Computed values

* hydrogen interstitial (H_i) in amorphous In-Zn oxide with In:Zn = 1:3: r²SCAN (remark: a learned potential made the glass; not checked against measurements; the RPA puts such levels lower in energy; some of its traps are shallow in r2SCAN, and may ionise in a larger cell) standard deviation over sites of the transition level (+1/-1) 0.19 eV, standard deviation over sites of the transition level (+1/-1, after any downhill hop at each charge) 0.20 eV, standard deviation over sites of the transition level (+1/-1, counting only the hydride at -1) 0.16 eV
* H_O defect, a single H in place of O, in a-In2O3: r²SCAN (remark: a learned potential made the glass; not checked against measurements; the RPA puts such levels lower in energy; only 7 of 21 sites gave a value; leaves out sites that trap nothing; some of its traps are shallow in r2SCAN, and may ionise in a larger cell) standard deviation over sites of the transition level (+1/-1) 0.12 eV, standard deviation over sites of the transition level (+1/-1, after any downhill hop at each charge) 0.20 eV
* O vacancy binding two H atoms in amorphous In-Ga-Zn-O (In:Ga:Zn = 5:1:3): HSE (remark: a learned potential made the glass; not checked against measurements; the RPA puts such levels lower in energy) standard deviation over sites of the transition level (+2/0) 0.26 eV, standard deviation over sites of the transition level (+2/0, after any downhill hop at each charge) 0.18 eV
* an O vacancy in amorphous In-Ga-Zn oxide (In:Ga:Zn = 2:1:3): DD-PBE0 (remark: a learned potential made the glass; not checked against measurements; leaves out sites that trap nothing; some of its traps are shallow in r2SCAN, and may ionise in a larger cell) standard deviation over sites of the transition level (+2/0) 0.37 eV, standard deviation over sites of the transition level (+2/0, after any downhill hop at each charge) 0.30 eV, standard deviation over sites of the transition level (+2/0, with both charges kept at one site) 0.30 eV
* N occupying the oxygen site in amorphous 10:1:1 In-Ga-Zn oxide: HISS (remark: a learned potential made the glass; not checked against measurements, and a related check on crystals missed) standard deviation over sites of the transition level (+1/-1) 0.30 eV, standard deviation over sites of the transition level above valence band (+1/-1) 0.31 eV
* F on O's site in amorphous InGaZnO4 of low density (5.53 g/cm³): HSE06 (relaxed in HSE06) (remark: a learned potential made the glass; not checked against measurements; some of its traps are shallow in r2SCAN, and may ionise in a larger cell) standard deviation over sites of the transition level (+1/-1) 0.26 eV
* N on O's site in amorphous In-Ga oxide (In:Ga = 2:1): HISS (remark: a learned potential made the glass; not checked against measurements, and a related check on crystals missed) standard deviation over sites of the transition level (+1/-1) 0.28 eV, standard deviation over sites of the transition level above valence band (+1/-1) 0.24 eV
* two H trapped at one O vacancy in amorphous In–Zn–O with an In:Zn cation ratio of 1:1: HSE (remark: a learned potential made the glass; not checked against measurements; the RPA puts such levels lower in energy) standard deviation over sites of the transition level (+2/0) 0.26 eV, standard deviation over sites of the transition level (+2/0, after any downhill hop at each charge) 0.34 eV
* O vacancy holding two H in amorphous Ga2O3: r²SCAN (remark: a learned potential made the glass; not checked against measurements; the RPA puts such levels lower in energy) standard deviation over sites of the transition level (+2/0) 0.09 eV, standard deviation over sites of the transition level (+2/0, after any downhill hop at each charge) 0.11 eV
* hydrogen interstitial (H_i) in amorphous In-Zn oxide with In:Zn = 2:1: DD-PBE0 (remark: a learned potential made the glass; not checked against measurements; some of its traps are shallow in r2SCAN, and may ionise in a larger cell) standard deviation over sites of the transition level (+1/-1) 0.26 eV, standard deviation over sites of the transition level (+1/-1, after any downhill hop at each charge) 0.25 eV, standard deviation over sites of the transition level (+1/-1, counting only the hydride at -1) 0.23 eV
* N occupying the oxygen site in amorphous 1:2:1 In-Ga-Zn oxide: HISS (remark: a learned potential made the glass; not checked against measurements, and a related check on crystals missed; a single hole may be bound too weakly) standard deviation over sites of the transition level (+1/0) 0.62 eV, standard deviation over sites of the transition level (0/-1) 0.44 eV, standard deviation over sites of the transition level above valence band (+1/0) 0.61 eV, standard deviation over sites of the transition level above valence band (0/-1) 0.47 eV
* V_O containing one H in amorphous In_4Ga_2Zn_3O_x: HSE (remark: a learned potential made the glass; not checked against measurements; the RPA puts such levels lower in energy; leaves out sites that trap nothing; some of its traps are shallow in r2SCAN, and may ionise in a larger cell) standard deviation over sites of the transition level (+1/-1) 0.24 eV, standard deviation over sites of the transition level (+1/-1, after any downhill hop at each charge) 0.19 eV